| Crystal | Symmetry | System | Functional | Remark | Result |
|---|---|---|---|---|---|
| NaO2Br | P21/c | - | HSE06 | - | lattice constant a 4.403 Å; unit cell dimension b 11.30 Å; c-axis length 6.517 Å; β (conventional cell) 117.3 deg |
| KCdSbCl6(11-20) surface | P312 | 3.4 Å thin film | PBEsol | - | calculated min. direct gap 2.450 eV |
| Ag5Cu2(100) surface | C2/m | 14.2 Å thin film | PBEsol | - | N(E) within ~0.2 eV of EF 0.283 states/eV per atom |
| Sr3Ta4O12 | Im-3 | neutral nitrogen interstitial, relative to the pure elements, supercell of 38 atoms | HSE06 | doubtful: it includes the strain energy of another functional's geometry | defect formation energy 1.31 eV |
| Fe4CoNiSn6 | Immm | - | optB88-vdW | - | N(E) within ~0.4 eV of EF 0.774 states/eV per atom; spin polarization around the Fermi energy -31.64 %; highest spin moment of any atom 1.391 μ_B |
| Hf2TaNbC4 | I4/mmm | neutral nitrogen interstitial, relative to the pure elements, supercell of 32 atoms | mBEEF | doubtful: it includes the strain energy of another functional's geometry | defect formation energy 3.39 eV |
| CsCl-type RuSi | Pm-3m | palladium on the ruthenium site, 1 out of 16 | BEEF-vdW | - | N(E) within ~0.4 eV of EF 0.301 states/eV per atom |
| Mg2V3O8 | C2/m | (100) surface, 14.6 Å film | r2SCAN | - | highest spin moment of any atom 0.874 μ_B |
| Ni2CuSb(110) surface | Fm-3m | 8.3 Å thin film | BLYP | - | work function φ 4.10 eV |
| Al8P5As3 | Pm | - | MACE-MPA-0 (machine-learned potential) | - | enthalpy of formation -0.57 eV per atom |
| Ta5GaB2 | Fmmm | carbon on the boron site, 1 out of 8 | PBEsol | - | substitution energy 0.80 eV |
| MoP | P3m1 | - | LDA | - | N(E) within ~0.4 eV of EF 0.415 states/eV per atom |
| CuInSn | P4/nmm | - | MACE-MPA-0 (machine-learned potential) | without LO-TO splitting | top zone-centre optical mode 131 cm-1 |
| Au3Te6Br2Cl | P1 | - | rVV10 | - | average Br nearest-neighbor distance 3.016 Å |
| Sc3SiN | P4/mbm | - | PET-OMAD-S (machine-learned potential) | - | enthalpy of formation -1.26 eV per atom |
| K2MnH6(110) surface | Fm-3m | 11.4 Å thin film | LDA | - | magnetic moment per atom 0.33 μB per atom |
| titanite-type CaGe2O5 | C2/c | Mg substituting for Ge (4-fold site), 25% Mg | r²SCAN+D3(BJ)-ATM | - | total spin moment per cell 2 μ_B; highest spin moment of any atom 0.573 μ_B |
| OsRh4 | C2/m | - | PBEsol | - | volume 13.6 Å3/atom |
| Hf2TaNbN2 | P4mm | - | HSE06 | - | calculated Eg 0.00 eV |
| HfPd2In(110) surface | P4/mmm | 4.7 Å thin film | r2SCAN | - | work function φ 4.21 eV |
| Fe2P2O7 | C2/m | neutral oxygen monovacancy (site 3 of 3), 33-atom simulation cell | PBEsol | - | total spin moment per cell 24 μ_B; highest spin moment of any atom 3.497 μ_B |
| La3Rh4Ga2 | C2/m | neutral rhodium monovacancy (next to 3 Ga, 4 La and 3 Rh), 27-atom simulation cell | r2SCAN | - | average displacement of first-nearest-neighbor atoms away from the defect site -0.014 Å; largest displacement of a host atom 0.194 Å |
| Sr3MgY3S8 | R-3m | neutral yttrium monovacancy, 30-atom simulation cell | PBEsol | - | N(E) within ~0.4 eV of EF 0.297 states/eV per atom |
| Pb2CGe | R3m | nitrogen on the carbon site, 25% N substitution | LDA | - | N(E) within ~0.4 eV of EF 0.259 states/eV per atom |
| Ca2AuBi(110) surface | Fm-3m | 5.3 Å thin film | HSE06 | doubtful: it includes the strain energy of another functional's geometry | γ_surf 0.56 J/m^2 |
| Zr3Ir2AuAl3 | P-62m | - | r2SCAN | - | lattice constant a 7.284 Å; c-axis length 3.470 Å; volumetric mass density 9.750 g cm⁻³; mean nearest-neighbour (NN) spacing 2.704 Å; separation of the closest pair of atoms 2.630 Å |
| ScNbPd6 | P4/mmm | gold on the palladium site (next to 4 Nb and 8 Pd), 1 out of 24 | HSE06 | - | N(E) within ~0.4 eV of EF 0.357 states/eV per atom |
| AgIn3As2S2 | P-4m2 | phosphorus on the arsenic site, 1 out of 8 | r2SCAN | - | lattice constant a 4.213 Å; c-axis length 11.89 Å; average bond length at the dopant site (4 nearest neighbors) 2.557 Å; ΔV/V (per-atom volumes) -0.622 % |
| PdCuBr6 | C2/m | free-standing 2D crystal, 1L nanosheet | r²SCAN+D3(BJ) | - | ionization potential (IP) 6.55 eV |
| SrRhGa(100) surface | P4/nmm | 8.7 Å thin film | PET-MAD-S 1.6 (machine-learned potential) | - | γ_surf 0.98 J/m^2 |
| Ta3NbPt4Si4 | Pm | - | r2SCAN | - | mean Nb–neighbor distance (13 nearest neighbors) 2.899 Å; mean Ta–neighbor distance (13 nearest neighbors) 2.896 Å |
| Pt2Ge | P31m | titanium on the germanium site (site 1 of 2), 1 out of 9 | PBEsol | - | lattice constant a 6.849 Å; c-axis length 3.384 Å; average bond length at the dopant site (9 nearest neighbors) 2.591 Å; ΔV/V (per-atom volumes) 0.408 % |